DFT results

We ran r2SCAN+rVV10 on a film of GeO₂ (101̄0) [P3₁21] on Pt (111) [Fm3̄m] (remark: an idealized interface; this method failed its lab check) and found that its inverse areal capacitance of the interface with ions held fixed is -2.8 m²/F and its clamped-ion equivalent oxide thickness change ΔEOT is -1.0 Å.
We ran r2SCAN+rVV10 on a film of LaOF (001) [P4/nmm] on TaN (100) [Fm3̄m] (remark: an idealized interface; this method failed its lab check) and found that its inverse areal capacitance of the interface with ions held fixed is -0.4 m²/F and its clamped-ion equivalent oxide thickness change ΔEOT is -0.1 Å.
When a film of Zr₃GeO₈ (001) [I4̄2m] on W (100) [Im3̄m] is calculated with r2SCAN+rVV10 (remark: an idealized interface; this method failed its lab check), the inverse areal capacitance of the interface with ions held fixed is -1.5 m²/F and the clamped-ion equivalent oxide thickness change ΔEOT is -0.5 Å.
When Cmc21 Si2N2O(110) on Im-3m Mo(100) is calculated with r2SCAN+rVV10 (remark: an idealized interface; this method failed its lab check), the inverse areal capacitance of the interface with ions held fixed is -1.9 m²/F and the clamped-ion equivalent oxide thickness change ΔEOT is -0.7 Å.